Calculated properties

amorphous SiO2 with an areal fluorine density of 4.1 atoms/nm², etch step (*O)3SiF + HF(g) + NH3(g) → (*O)2SiF2 + *OH + NH3(g) (HF breaking the Si-O back bond, with NH3 as the proton's relay), Si center, neighbors before reaction F (1.56 Å), O (1.61 Å), O (1.62 Å) and O (1.64 Å), scission of the 1.64 Å bond, 1.45 nm² cell
functional: transition-state theory on r2SCAN+rVV10
remark: this method missed its lab check on barriers; one patch of a glass that a learned potential made; one site of one small amorphous model; the surface is metastable, as it has a lower form
log10 of the rate constant of crossing the barrier in s⁻¹ (from the adsorbed state, 25 °C): 5.3
log10 of the rate constant of crossing the barrier in s⁻¹ (from the adsorbed state, 250 °C): 8.7
log10 of the rate constant of crossing the barrier in s⁻¹ (from the adsorbed state, 600 °C): 10.5

ZrCl4 on F-terminated Si(111), all top-layer Si dangling bonds capped by F, coverage 0.87 per nm², reacted: split into ZrFCl3 (with F from the surface, on F) and Cl (on Si), 1 Zr-Cl bond opened
functional: RPBE-D3//r2SCAN+rVV10
remark: not checked against measurements; an idealized termination; other products may be lower
reactive adsorption energy from the gas (negative if exothermic): -0.24 eV

uncovered (111) face of copper, Ge atom (bonded to 2 Cl, and to 3 Cu of the surface) of intact adsorbed GeCl2, adsorbed at a surface density of 1.14 × 10¹⁴ per cm²
functional: r2SCAN ΔSCF on r2SCAN+rVV10 geometries
remark: its lab check passed, but had no case like this; a 3p hole stands in for the 3d one; at best metastable, as a reacted form is lower
core-level Ge 3d5/2 binding energy (from the Fermi level, calibrated to one measured line): 29.70 eV

subsurface interstitial F under the Nb(110) surface, 1.6 F atoms/nm², most stable site up to 2.15 Å deep
functional: rev-vdW-DF2
largest displacement of a host atom: 0.43 Å
strain energy of the host lattice: 1.51 eV

Se_N at an interfacial N dangling bond with Al2Ga back-bonds in Si3N4 on the polar faces of Al0.25Ga0.75N, d = 1.0 Å into Al0.25Ga0.75N, interface 2: N-polar Al0.25Ga0.75N(000-1)/Si3N4
functional: HISS
remark: one site in one model; a metastable level in HSE06; the carrier is trapped on other atoms nearby; its depth differs with its charge; the same calculation in HSE06 missed its lab check
transition level above valence band of Al0.25Ga0.75N (+1/0): 1.49 eV

reaction of H3O⁺(aq) with the low-k SiOCH model cluster Si(CH3)F2-OSiH3 that hydrolyzes the Si–O bond, microsolvated by 3 extra waters, 1 mol/L etchant, associative route
functional: B3LYP-D4/C-PCM
remark: this method missed its lab check; probably too high, as the hydronium must stay beside the bond
Gibbs energy rise at 25 °C (between the two points that set ωB97M-V's barrier): 101.0 kJ/mol

orthorhombic hafnium(IV) oxide (space group #29), complex formed by Zr substituting for Hf and Zr substituting for Hf, charge -1, spin 1/2, about C1 symmetry, nucleus: Zr with 7 O at 2.08 to 2.40 Å, part of the defect, 3.23 Å from the atom with the most spin
functional: DD-PBE0 on HSE06 geometries
remark: not checked against measurements; the electron may be partly the host's own
quadrupole coupling eQVzz/h of ⁹¹Zr: -16.1 MHz

Mo(110)–amorphous SiO2–Mo(110) junction with O added at an areal density of 1.8 nm⁻², interstitial C (0.3 Å outside the electrode's outer plane; nearest its centre are C at 0.0 Å, Mo at 2.0 Å and Mo at 2.0 Å) in a stack
functional: PBEsol on r2SCAN geometries
remark: atoms' shifts narrowly missed their lab check; one small model of the interface; the stack has a lower, rebuilt form
initial-state Mo 3d binding-energy shift caused by the defect (one atom 3.6 Å from the defect's centre, the lower in value of 2 sorts there): -0.01 eV
initial-state Mo 3d binding-energy shift caused by the defect (one atom 3.6 Å from the defect's centre, the higher in value of 2 sorts there): 0.07 eV
initial-state Si 2p binding-energy shift caused by the defect (one atom 3.6 Å from the defect's centre): 0.09 eV
initial-state O 1s binding-energy shift caused by the defect (one atom 3.7 Å from the defect's centre): 0.76 eV
initial-state Mo 3d binding-energy shift caused by the defect (mean over 2 atoms 3.7 Å from the defect's centre): 0.00 eV
initial-state O 1s binding-energy shift caused by the defect (one atom 3.8 Å from the defect's centre): 0.12 eV

the reaction cyclo[CCHCHCHCHCH]* → cyclo[CCCHCHCHCH]* + H* on Ru/Si-terminated CsCl-type RuSi(110) precovered with 12.3 Si per nm², 0.97 nm² cell
functional: r2SCAN+rVV10//rev-vdW-DF2
remark: not checked against measurements; the surface itself rearranges
reaction energy (each species adsorbed separately): -0.46 eV

MoC (space group P-6m2), Si migration by the vacancy mechanism, on C's site, paired with a vacancy of C
functional: optB86b-vdW on r2SCAN geometries
remark: the same calculation in r2SCAN missed its lab check
activation energy of diffusion at a fixed vacancy concentration: 2.22 eV

gaseous GaF3(CO), name: carbonyltrifluorogallium
functional: G0W0@ωB97X-D3(BJ)//ωB97X-D3(BJ)
remark: not checked against measurements
binding energy of occupied level 8 (counted from the highest, with levels of like energy grouped): 28.3 eV
binding energy of occupied level 9 (counted from the highest, with levels of like energy grouped): 36.1 eV
binding energy of occupied level 10 (counted from the highest, with levels of like energy grouped): 38.0 eV

180° domain wall of (110) orientation in Hf0.75Zr0.25O2 in its polar orthorhombic Pca2_1 structure, with the tetragonal pattern reversed and the polar layers in register, cations ordered with one Zr in each 12-atom cell
functional: r2SCAN+rVV10
remark: not checked against measurements
computed band gap (of a single domain, on the supercell's k-mesh): 4.7 eV
computed band gap (with the walls, on the supercell's k-mesh): 4.7 eV
valence band edge relative to a single domain's: -0.02 eV
conduction band edge relative to a single domain's: 0.00 eV

cubic molybdenum (space group #229), complex of an interstitial C atom and a substitutional P_Mo defect, supercell size: 108 sites
functional: RPBE on rescaled r2SCAN geometries
remark: not checked against measurements; the interaction reaches far, so further shells and periodic images may matter
binding energy (of the most stable configuration found, positive if they attract): 0.801 eV

uncovered (0001) face of ruthenium, band of the antisymmetric W-F stretch of F bonded to W (one mode per cell) at the reacting site after the step WF5* → WF4* + F* (earlier: WF6 dissociates at its bond to F), computational cell 1.0 nm² in area
functional: rev-vdW-DF2
remark: the product may have lower forms
mean length of the stretching bonds: 1.860 Å

monoclinic diarsenic triselenide (space group #12), Ta interstitial
functional: r2SCAN+rVV10
remark: the spin is unsure; a lower state may be missing; the guest may have taken a host atom's site
unpaired electrons (charge +5): 0.0
unpaired electrons (charge +3): 0.0

wurtzite GaN (space group P63mc), Cd on Ga's site next to Mn on Ga's site, charge 0, spin 3/2, about Cs symmetry, nucleus: Ga with 4 N at 1.93 to 2.00 Å, 3.17 Å from the atom with the most spin
functional: DD-PBE0 on HSE06 geometries
remark: the isotropic part lacks core polarization
isotropic ⁶⁹Ga hyperfine coupling a: 16.5 MHz
axial ⁶⁹Ga hyperfine coupling b (A∥ = a + 2b): 0.86 MHz